Simulation summary

| Crystal | System | Functional | Remark | Isotropic ¹H hyperfine coupling [MHz] | Principal ¹H hyperfine value (smallest in size) [MHz] | Principal ¹H hyperfine value (middle in size) [MHz] | Principal ¹H hyperfine value (largest in size) [MHz] |
|---|---|---|---|---|---|---|---|
| low-density a-InGaZnO$_{4}$ (ρ = 5.24 g/cm³) | H atom (neighbours Zn at 1.75 Å (which has 2 O), In at 1.90 Å (3 O); nearest O at 2.53 and 2.93 Å) at an O vacancy holding one H (charge 0; as H on metal; the missing O was bonded to 2 In, 1 Ga and 1 Zn; nearest metals Zn at 1.7 Å, Ga at 1.9 Å, In at 2.3 Å, In at 2.6 Å and In at 3.9 Å) | LAK on r2SCAN geometries | not checked against measurements; a learned potential made the glass; this form is never the stable one in HSE06 | 114 | 107 | 108 | 128 |